Simulation summary

According to r2SCAN+U, NaCrTcO4 in Pm has a maximum local magnetic moment of 2.42 μ_B, a saturation magnetisation μ_0M_s of 0.00 T and an energy gain of the FM state over the most stable alternative spin configuration of -144 meV per magnetic atom.
At the r2SCAN+rVV10 level, rhombohedral RaPtI6 in R-3, #148 shows a formation enthalpy of -0.78 eV per atom.
At the r2SCAN+rVV10 level, monoclinic Ba2GdCl7 in P21/c, #14 shows a mass density of 4.07 g/cm³, an energy relative to competing phases of -3 meV/atom and a cohesive energy per atom of 4.70 eV per atom.
At the r²SCAN level, rhombohedral Sc4Be3Ge4 in R3m, #160 shows a mass density of 4.56 g/cm³, a cohesive energy per atom of 4.58 eV per atom and a D(E_F) of 0.347 per eV per atom.
According to r²SCAN, CrVN2 in P63/mmc has a mass density of 6.27 g/cm³, a cohesive energy per atom of 5.48 eV per atom and a D(E_F) of 0.094 per eV per atom.
At the r²SCAN level, PaSi3 in Pm-3m shows a shear modulus μ of 89 GPa and a Young modulus of 216 GPa.
According to r²SCAN, rhombohedral CuUN2 in R-3m, #166 has a mass density of 8.87 g/cm³, an energy relative to competing phases of 135 meV/atom and a cohesive energy per atom of 5.77 eV per atom.
According to r2SCAN+U, NaYNiRuO6 in Pc has a V/N of 11.0 Å^3/atom.